C16H12N2O8PtS4 [P-1]
functional: rVV10
computed lowest direct bandgap: 1.020 eV